compound & space group & system & method & energy relative to the unstrained cell [meV/atom] & uniaxial stress, positive in tension [GPa] \\
\hline
HfTiV2N4 & Pmm2 & +0.8% uniaxial strain along [001] & PET-OMat-S (machine-learned potential) & 0.779 & 2.994 \\